Calculated properties

Calculations on Ti6CON (space group P42nm) with PBEsol (remark: doubtful: the cell and its end members may not have kept one structure) yield a mixing energy relative to Ti6C2N and Ti6O2N in the P42/mnm structure of -26.27 meV atom⁻¹.

Calculations on Li3AgLu4Te8 (space group P-3m1) with r2SCAN yield a formation energy per atom of -1.36 eV atom⁻¹.